Computed values

Within PBEsol, Sr2Ge (space group Fm-3m) is found to have a formation energy of -0.52 eV/atom.

samarium thallium selenide (SmTlSe2) (space group R-3m) was studied in r²SCAN, where its formation energy equals -1.47 eV/atom.

Within r²SCAN, intermetallic AuInSn (space group P6_3mc) is found to have a formation energy of -0.13 eV/atom.

Within r²SCAN, aluminum tantalum germanide (AlTaGe) (space group P4/nmm) is found to have a formation energy of -0.20 eV/atom.

Ga3NPAs (space group Imm2) was studied in r²SCAN, where its formation energy equals -0.31 eV/atom.

Within LDA, NaRa2O6I (space group Fm-3m) (remark: doubtful: it includes the strain energy of another functional's geometry) is found to have a formation energy of -2.20 eV/atom.

YZrZn2 (space group Fm-3m) was studied in TM, where its formation energy equals -0.24 eV/atom.

YNiC2 (space group Amm2) was studied in LDA, where its formation energy equals -0.44 eV/atom.